Computed values

r2SCAN+rVV10 predicts that the reaction MoOCl3* + H2 → MoHCl3(OH)* on amorphous Al2O3 with 7.2 OH nm⁻² after the reaction O-H* + MoOCl4 → O-MoOCl3* + HCl (1.11 nm² supercell) (remark: not checked against measurements; one patch of a glass that a learned potential made; the slab has a lower form) has an activation energy from the adsorbed state of 1.95 eV, an ETS relative to the separated reactants of 1.81 eV and a reaction energy from the separated reactants to the adsorbed products, with the surface annealed of 0.35 eV. RPBE//r2SCAN+rVV10 predicts that the reaction GeCl2(g) + H* → GeHCl2* (insertion in a surface bond) at a surface Si atom on hydrogen-terminated Si(001)-2×1 surface (2.36 nm² supercell) (remark: not checked against measurements) has an energy barrier relative to the adsorbed reactants of 1.05 eV, a TS energy relative to isolated reactants of 1.37 eV, an activation energy of the backward reaction of 1.52 eV and an overall reaction barrier, taken as the largest uphill energy difference from any earlier to any later state of 1.37 eV. rev-vdW-DF2//r2SCAN+rVV10 gives the reaction O-H* + (O)2Sn(NMe2)2* → (O)3Sn(NMe2)* + HNMe2 (later ligand exchange; following O-H* + Sn(NMe2)4 → O-Sn(NMe2)3* + HNMe2 and then O-H* + O-Sn(NMe2)3* → (O)2Sn(NMe2)2* + HNMe2; the grafted Sn is bonded to two O of the surface) on amorphous SiO2 with 4.1 OH per nm² (1.45 nm² cell) (remark: r2SCAN+rVV10 missed its lab check on barriers; may be largely strain; one patch of a glass that a learned potential made) an activation energy of 0.28 eV, a reverse activation energy from the adsorbed products of 0.99 eV and an overall kinetic barrier for reaction and desorption (largest cumulative climb between any state and a later one) of 1.32 eV. HSE06-D3(BJ)//r2SCAN+rVV10 with a CCSD(T) cluster correction predicts that the reaction GeH3* + H* → GeH2* + H2(g) (elimination from an adsorbed fragment; the group's H leaves with the other site's H) at two bonded surface atoms (Ge-GeH3 and Ge-H) on otherwise H-saturated Si(110) (1.25 nm² surface cell) (remark: not checked against measurements; may be too high, as the path was followed without spin) has an activation energy of 2.26 eV. HSE06-D3(BJ)//r2SCAN+rVV10 gives the reaction CF3C2H4SH → C3H4F3S* + H* (by S-H scission) on amorphous HfO2 with 6.7 OH per nm² (1.19 nm² cell) (remark: r2SCAN+rVV10 missed its lab check on barriers; one patch of a glass that a learned potential made) an activation energy from the adsorbed state of 0.15 eV and an ETS relative to the separated reactants of -0.98 eV. HSE06-D3(BJ)//r2SCAN+rVV10 predicts that the reaction N-H* + Mo(NtBu)2(NMe2)2 → N-Mo(NtBu)2(NMe2)* + HNMe2 (first ligand exchange) on β-Si3N4(0001) terminated with 6.0 NH2 and 6.0 NH groups per nm² (1.50 nm² surface cell) (remark: r2SCAN+rVV10 missed its lab check on barriers) has an activation barrier relative to the adsorbed state of 0.89 eV, an ETS relative to separated reactants of 0.04 eV and a reverse activation energy from the adsorbed products of 0.61 eV. ωB97M-V//r2SCAN+rVV10 predicts that the reaction N-H* + N-GaMe2* → (N)2GaMe* + CH4 (later ligand exchange; following N-H* + GaMe3 → N-GaMe2* + CH4; the grafted Ga is bonded to one N and one NH2 of the surface) on NH2/H-terminated GaN(10-10), with one NH2 per surface Ga and one H per surface N (0.99 nm² surface cell) (remark: r2SCAN+rVV10 missed its lab check on barriers; a lower path may exist) has an activation energy of 1.95 eV.